DFT results

Within r2SCAN+rVV10, Si0.5Ge0.5(100)-(2×1) with one H per dimer atom, at an adsorbed HCl amount of 2.4 nm⁻² (1.23 nm² cell) (remark: a rebuilt layer, which a real surface needn't reach; one random arrangement of the alloy) is found to have a mean net atomic charge (Bader) of added H with 1 Ge neighbours of -0.31 e and a mean H-Ge bond distance for added H coordinated to 1 Ge of 1.535 Å.